Calculated properties

| compound | space group | functional | remark | E_form [eV atom⁻¹] |
|---|---|---|---|---|
| InGa2Al2Sb5 | R3m | MACE-MPA-0 (machine-learned potential) | - | -0.1 |
| In5Ga3P3Sb5 | Pm | SevenNet-l3i5 (machine-learned potential) | - | -0.2 |
| Mn2P2S3Te3 | Cm | PBE | doubtful: it includes the strain energy of another functional's geometry | -0.2 |
| monoclinic Pt4GeSi | C2/m | LDA | doubtful: it includes the strain energy of another functional's geometry | -0.6 |